## TaNb3Mo4 intermetallic (Pmmm, no. 47), -0.8% uniaxial strain parallel to [010]
DFT-LDA results
density of states within about 0.2 eV of the Fermi energy: 0.609 states/eV per atom

## HfCuSn intermetallic (P6_3mc, no. 186), +1% uniaxial strain parallel to [1-100]
r2SCAN+SOC results
density of states within about 0.2 eV of the Fermi energy: 0.347 states/eV per atom

## HfPt2Au intermetallic (P4/mmm, no. 123)
LAK results
density of states within about 0.2 eV of the Fermi energy: 0.782 states/eV per atom
avg. Fermi velocity v_F: 2.798 10⁵ m/s

## NbIrAgPt intermetallic (Pmmm, no. 47)
PBEsol+SOC results
density of states within about 0.2 eV of the Fermi energy: 1.075 states/eV per atom
avg. Fermi velocity v_F: 2.719 10⁵ m/s

## Ge4Si3C (P3m1)
MS2 results
density of states within about 0.2 eV of the Fermi energy: 0.057 states/eV per atom

## TiOsTl2 intermetallic (F-43m, no. 216)
BEEF-vdW results
density of states within about 0.2 eV of the Fermi energy: 0.872 states/eV per atom
avg. Fermi velocity v_F: 2.835 10⁵ m/s

## SrTi2Pt2 intermetallic (I4/mmm, no. 139)
GGA-PBEsol results
density of states within about 0.2 eV of the Fermi energy: 0.646 states/eV per atom
shear modulus (VRH average): 44.90 GPa
isotropic Young's modulus in the Voigt–Reuss–Hill (VRH) scheme: 119.1 GPa
C11: 189.7 GPa
C12: 78.16 GPa
C13: 85.56 GPa

## Sr3AlIn2 intermetallic (P4/mmm, no. 123)
SG4 results
remark: doubtful
density of states within about 0.2 eV of the Fermi energy: 0.577 states/eV per atom

## BaAuPb3 (I4mm), on the lattice of BaAuIn3
r2SCAN+SOC results
density of states within about 0.2 eV of the Fermi energy: 0.390 states/eV per atom

## Au5InSb (gold indium antimonide) (P4/mmm, no. 123), lattice parameters set to Pd5InSb values
BEEF-vdW results
density of states within about 0.2 eV of the Fermi energy: 0.288 states/eV per atom

## Ti4C2GeZn (P-6m2, no. 187), lattice parameters set to Ti4C2GeSn values
GGA-PBEsol results
density of states within about 0.2 eV of the Fermi energy: 0.525 states/eV per atom

## TiCr2SiC4 (P3m1)
AM05 results
remark: doubtful: the average over energy may be far from the value at the Fermi level itself, and can even change the other way
density of states within about 0.2 eV of the Fermi energy: 0.426 states/eV per atom

## La2CdAl7 intermetallic (P4mm, no. 99)
r2SCAN+rVV10 results
remark: doubtful: the average over energy may be far from the value at the Fermi level itself, and can even change the other way
density of states within about 0.2 eV of the Fermi energy: 0.400 states/eV per atom

## TaNb2Mo5 intermetallic (I4/mmm, no. 139), biaxial ε_∥ = -1.5%, (001) plane
DFT-LDA results
density of states within about 0.2 eV of the Fermi energy: 0.528 states/eV per atom
total energy per atom referenced to zero strain: 10.94 meV per atom
average in-plane stress (σ_xx + σ_yy)/2 (tensile > 0): -7.675 GPa

## LaAuAgGe2 (lanthanum gold silver germanide) (I-4m2, no. 119)
r2SCAN meta-GGA results
density of states within about 0.2 eV of the Fermi energy: 0.262 states/eV per atom
Drude ħω_p (rms average over x, y and z): 4.426 eV
Drude ħω_p (ab-plane component): 4.445 eV
ħω_p,c: 4.389 eV
(ρλ)_avg over directions: 19.96 10⁻¹⁶ Ω m²
basal-plane resistivity scaling figure of merit (ρ_0λ): 20.93 10⁻¹⁶ Ω m²

## yuanjiangite (SnAu)
LDA (VWN) results
density of states within about 0.2 eV of the Fermi energy: 0.330 states/eV per atom
avg. Fermi velocity v_F: 11.56 10⁵ m/s

## NiW3B4 (nickel tungsten boride) (Cm, no. 8), shear strain of +5.4% between the [100] and [010] directions
MGGAC results
density of states within about 0.2 eV of the Fermi energy: 0.332 states/eV per atom

## V7Pt intermetallic (I4/mmm, no. 139)
DFT-LDA results
density of states within about 0.2 eV of the Fermi energy: 0.747 states/eV per atom

## TiVWN3 (titanium vanadium tungsten nitride) (P-6, no. 174)
MS-B86bl results
density of states within about 0.2 eV of the Fermi energy: 0.081 states/eV per atom

## Ti3MoSi2 (titanium molybdenum silicide) (P-3m1, no. 164)
DFT-LDA results
density of states within about 0.2 eV of the Fermi energy: 0.756 states/eV per atom

## HfZrCu4 (F-43m)
GGA-PBEsol results
density of states within about 0.2 eV of the Fermi energy: 1.275 states/eV per atom
shear modulus (VRH average): 44.65 GPa
isotropic Young's modulus in the Voigt–Reuss–Hill (VRH) scheme: 121.6 GPa
C11: 196.8 GPa
C12: 121.9 GPa
C44: 50.23 GPa

## TiPtCu intermetallic (P4/nmm, no. 129)
r2SCAN meta-GGA results
density of states within about 0.2 eV of the Fermi energy: 0.380 states/eV per atom

## Ca2CuO3 (calcium copper oxide) (Immm, no. 71), biaxial ε_∥ = -2%, (100) plane
GGA-PBEsol results
density of states within about 0.2 eV of the Fermi energy: 0.112 states/eV per atom
total energy per atom referenced to zero strain: 11.99 meV per atom
average in-plane stress (σ_xx + σ_yy)/2 (tensile > 0): -8.127 GPa

## Pd2CaPSb (I4mm, no. 107)
HISS results
density of states within about 0.2 eV of the Fermi energy: 0.286 states/eV per atom